Computed values

Q: What does GGA-PBEsol give for WTiCN in P3̄m1, No. 164 ((0001) in-plane biaxial strain of -1.5%)?
A: The D(EF) is 0.672 states/eV per atom, the E(ε) − E(0) is 7.682 meV/atom and the average in-plane normal stress (+ tensile, − compressive) is -8.445 GPa.